DFT results

At the HSE06 level, the (11-20) surface plane of ZnMoN2 (zinc molybdenum nitride) (space group P6_3/mmc, #194) (5.8 Å slab) (remark: doubtful: it includes the strain energy of another functional's geometry) shows a γ_surf of 2.7 J/m².
At the HSE06 level, the (001) surface of Tl2ZnF4 (space group I4/mmm) (6.9 Å film) shows a γ_surf of 0.1 J/m².
At the HSE06 level, the (101) surface plane of Ti4Ru5Si (titanium ruthenium silicide) (space group P4/mmm, #123) (11.9 Å slab) (remark: doubtful: it includes the strain energy of another functional's geometry) shows a γ_surf of 3.2 J/m².
At the r2SCAN+D3(BJ)-ATM level, the (10-10) surface of Sr2Cu3Al6 (space group P-62m) (20.1 Å film) shows a γ_surf of 1.1 J/m².
According to HSE06, the (10-10) surface plane of Mg-Rh-Pt compound Mg3RhPt2 (space group P-3m1, #164) (7.6 Å slab) (remark: doubtful: it includes the strain energy of another functional's geometry) has a γ_surf of 1.8 J/m².
According to PBEsol, the (11-20) surface plane of Ba-Cu compound BaCu (space group R-3m, #166) (6.6 Å slab) has a γ_surf of 0.6 J/m².
At the r²SCAN level, the (100) surface of Sr2ZnPAs (space group P21/m) (21.1 Å film) shows a γ_surf of 0.4 J/m².
At the WC level, the (11-20) surface of LaLuO3 (space group P63/mmc) (7.6 Å film) (remark: doubtful: it includes the strain energy of another functional's geometry) shows a γ_surf of 1.2 J/m².
According to PBEsol, the (001) surface plane of Ti-Ga compound Ti2Ga (space group Cmcm, #63) (11.3 Å slab) has a γ_surf of 2.0 J/m².
At the HSE06 level, the (100) surface of Au8Zn2Sn (space group C2/m) (21.2 Å film) (remark: doubtful: it includes the strain energy of another functional's geometry) shows a γ_surf of 1.0 J/m².
According to r²SCAN, the (100) surface of Rb4GaI5 (space group I4) (22.5 Å film) has a γ_surf of 0.1 J/m².
According to r2SCAN+SOC, the (101) surface of PtCu4 (space group I4/mmm) (10.8 Å film) (remark: doubtful: it includes the strain energy of another functional's geometry) has a γ_surf of 1.9 J/m².